First-principles data

We ran SCAN+rVV10 on a (101) slab of CaRhBi2 [P4/nmm, #129] (8.2 Å slab) and found that its calculated bandgap is 0.00 eV.

When a neutral Te vacancy (site 1 of 6) in Hg7SeTe6 [Cm, #8] (42 atoms per supercell, pure elements as reference) is calculated with HSE (remark: doubtful: it includes the strain energy of another functional's geometry), the formation energy E_f is 1.80 eV.

When P substituting for S (site 1 of 4) in Hf3Zr2S8Te2 [P-3m1] (1 in 32) is calculated with BEEF-vdW, the substitution energy E_sub is 1.70 eV.

When a neutral Ga vacancy (site 1 of 2) in ordered Ga0.75Al0.25P0.5Sb0.5 [Amm2, #38] (32 atoms per supercell, pure elements as reference) is calculated with PET-OMAD-S (machine-learned potential), the formation energy E_f is 2.24 eV.